Simulation summary

According to DFT (r2SCAN), cubic YLa3N4 (Pm-3m) (remark: doubtful: the cell and its end members may not have kept one structure) has a mixing enthalpy with respect to Fm-3m LaN and Fm-3m YN of 65.68 meV/atom. According to PET-OMat-S (machine-learned potential), cubic Y3LaN4 (Pm-3m) has a mixing enthalpy with respect to Fm-3m LaN and Fm-3m YN of 66.19 meV/atom.